At the r2SCAN+rVV10 level, NbMoMn3P5 (P21/m) shows a density ρ of 5.84 g/cm^3, a formation energy with respect to competing phases of 13 meV atom⁻¹, an atomisation energy per atom of 4.80 eV/atom and a density of states at the Fermi level of 0.46 per eV per atom.
According to r2SCAN+U+rVV10, NaCu2MnTc4O12 (Immm) has a total magnetic moment per atom of 0.0 μB per atom.
According to r2SCAN+rVV10, Ga2SiTe5 (Cc) has a density ρ of 5.29 g/cm^3, a formation energy with respect to competing phases of 23 meV atom⁻¹ and an atomisation energy per atom of 3.17 eV/atom.
According to r2SCAN, ScRu2Ge (Fm-3m) has a density ρ of 9.07 g/cm^3, an atomisation energy per atom of 5.68 eV/atom and a density of states at the Fermi level of 0.871 per eV per atom.
At the r2SCAN+U level, RbCuCoO2 (Pbcn) shows a density ρ of 4.51 g/cm^3 and a formation energy with respect to competing phases of 55 meV atom⁻¹.
At the r2SCAN+rVV10 level, the (101) face of SbTeBr (Pnma) shows an ionization potential of 5.7 eV.
According to r2SCAN, ordered Hf0.5Zr1.5Re3Zn (P3m1) has a K_0 of 210 GPa.
According to r2SCAN, Ni10Co7Fe6Si7O40 (Cm) has a K_0 of 208 GPa.
According to r2SCAN, In3O5 (P1) has a ΔE_f of -1.6 eV/atom.
At the HSE06 level, TaMoO4 (I41md) shows a ΔE_f of -2.4 eV/atom.
According to HSE06, OsSb2O6 (C2/c) has a calculated energy band gap of 1.5 eV.
At the r2SCAN level, VNiSi2 (Cmmm) shows a density ρ of 5.67 g/cm^3, a formation energy with respect to competing phases of 53 meV atom⁻¹, an atomisation energy per atom of 5.14 eV/atom and a density of states at the Fermi level of 0.36 per eV per atom.
According to r2SCAN, Ga2RuO6 (P21/c) has a density ρ of 5.47 g/cm^3, a formation energy with respect to competing phases of 72 meV atom⁻¹ and an atomisation energy per atom of 4.71 eV/atom.
According to r2SCAN+rVV10, ZrSeS (P21/m) has a total magnetic moment per atom of 0.0 μB per atom.
According to G₀W₀@r2SCAN, PdGeS3 (Pbam) (start: r²SCAN) has a minimum direct band gap E_g (G0W0 on r2SCAN) of 2.62 eV and a minimum direct gap minus fundamental gap from G0W0 on top of r2SCAN of 0.15 eV.
At the r2SCAN+rVV10 level, Cs2TlMnBr3Cl3 (I4/mmm) shows an atomic volume of 32 Å^3/atom.
At the HSE06 level, CuMgNi2O4 (I4/mcm) shows a largest atomic magnetic moment of 1.68 μ_B, a saturation magnetisation μ_0M_s of 0.00 T and an energy gain of the FM state over the most stable alternative spin configuration of -83 meV per magnetic atom.
According to r2SCAN+rVV10, the (201) face of ordered Ba0.5Ca0.5AuAs (Pnnm) has an ionization potential of 3.5 eV.
At the r2SCAN+rVV10 level, AgCo2InTe6 (Cm) shows a ΔE_f of -0.1 eV/atom.
At the HSE06 level, ordered Hg0.5Cd0.5S (P-4m2) shows a calculated direct gap E_g^dir of 1.23 eV and a calculated band gap including spin-orbit coupling of 1.22 eV.
At the r2SCAN level, In2GeO2 (P-421m) shows an atomic volume of 19 Å^3/atom.
According to r2SCAN, HfAuGa (Pnma) has an atomic volume of 18 Å^3/atom.
According to r2SCAN+U, Sr10Ni5O19 (Immm) has a shear modulus G of 65 GPa and a Young's modulus E of 163 GPa.
At the PBEsol level, Ti15CrC8 (R3m) shows a density ρ of 4.69 g/cm^3, a formation energy with respect to competing phases of 60 meV atom⁻¹ and a density of states at the Fermi level of 0.55 per eV per atom.
At the r2SCAN+U+rVV10 level, HgMnF5 (C2/c) shows a density ρ of 5.99 g/cm^3.
At the r2SCAN level, the (11-22) surface of ErNi4B (P6/mmm) (no spin) shows an E_vac − E_F of 4.1 eV.
At the derived from the RPA on the spins' coupling (on r2SCAN+U's orbitals) level, LiCrTc2O6 (R3) shows an E_FM − E_AFM for the lowest antiparallel configuration (RPA) of 125 meV per magnetic atom.
At the r2SCAN+rVV10 level, the (110) face of NaCdBi (F-43m) shows a surface energy σ of 0.5 J/m2.
At the r2SCAN+rVV10 level, the (11-23) surface of ZnSnSbAs (R3m) shows a surface energy σ of 0.6 J/m2.
At the r2SCAN+U level, Ni3ZrO5 (Cm) shows a density ρ of 6.01 g/cm^3 and a formation energy with respect to competing phases of 128 meV atom⁻¹.
According to r2SCAN+rVV10, BeGa2Te2 (Ibam) has an atomic volume of 26 Å^3/atom.
At the HSE06 level, Ni5Cm4Hf5Ge4As2F10 (R3m) shows a calculated direct gap E_g^dir of 1.22 eV, a density ρ of 10.11 g/cm^3 and a formation energy with respect to competing phases of 29 meV atom⁻¹.